Calculations on Au at the Σ3 (112)[1-10] symmetric tilt grain boundary in fcc Cu (one solute atom per 0.63 nm²) with RPBE (remark: only its sign in r2SCAN was checked against measurements) yield a change in ideal work of separation per segregant atom, Rice-Wang thermodynamic model, segregant remaining at its as-fractured site (negative if embrittling) of -0.27 eV.